Computed values

vacant N site near the interface of SiO2 on both polar faces of GaN, 0.7 Å into the GaN from interface 2, the N face, (000-1), of GaN against SiO2, at a site bonded to 3 Ga + 1 Si
functional: hybrid DFT (HSE06)
remark: one site in one model; one charge is only metastable; the defect moves or rebonds away from this site; this method missed its lab check; includes rebonding
vertical CTL from q = 0 to q = +1 with respect to the GaN VBM: 1.67 eV
lattice relaxation energy following the vertical 0 → +1 transition: 2.70 eV
ΔQ between the relaxed geometries of charge states +1 and 0: 10.0 amu^½ Å